mBEEF predicts that Zr4RuAu (P4/mmm) has a calculated band gap of 0.0 eV.
HSE06 predicts that thoreaulite (Ta2SnO6) (-2% uniaxial strain along [010]) has a calculated band gap of 3.1 eV.
HSE06 gives trigonal HgMgSeTe (P3m1, trigonal) a calculated band gap of 0.6 eV.
TPSS predicts that HfSn2SiO8 (Pmmn) has a calculated band gap of 2.1 eV.
HSE06 predicts that Rh7Tl (Fm-3m) has a calculated band gap of 0.0 eV.
HSE06+D3(BJ) gives triclinic tetrathiafulvalene (C6H4S4) (at 2 GPa) (remark: doubtful: the cell isn't fully relaxed) a calculated band gap of 2.4 eV.
HSE06 gives hexagonal MoCo3 intermetallic (P-6m2, hexagonal) (remark: doubtful: it relaxed to a cell whose proportions differ from the given one's by over 8%) a calculated band gap of 0.0 eV.
r2SCAN+rVV10 predicts that HfNbS3Te (P3m1) (+1.5% uniaxial strain along [1-100]) has a calculated band gap of 0.0 eV.
evGW@r2SCAN gives tetragonal Li3NbO4 (lithium niobium oxide) (I4/mmm, tetragonal) a calculated band gap of 3.4 eV.
r2SCAN+D3(BJ) gives C7H8S (P21) (+3.6% biaxial strain in the (010) plane, other dimensions held) a calculated band gap of 3.9 eV.
r²SCAN predicts that orthorhombic TaPd3Rh5 intermetallic (Imm2, orthorhombic) has a calculated band gap of 0.0 eV.
In the lab, unstrained TiSi (Pnma) shows a band gap of 0 eV (metallic, no gap). PBEsol predicts that TiSi (P213) (on the lattice of MnSi) has a calculated band gap of 0.0 eV.
HSE06 gives tetragonal Mg4Sc5Ni intermetallic (P4/mmm, tetragonal) (-1% uniaxial strain along [001]) a calculated band gap of 0.0 eV.
PBEsol+SOC predicts that ReAl (Pm-3m) has a calculated band gap of 0.0 eV.
HSE06 predicts that Sn3Pb3S2Te4 (Pm) has a calculated band gap of 0.3 eV.
rVV10 gives monoclinic C3H3BrN2S3 (P2_1/m, monoclinic) (-1.5% biaxial strain in the (001) plane, other dimensions held) a calculated band gap of 1.3 eV.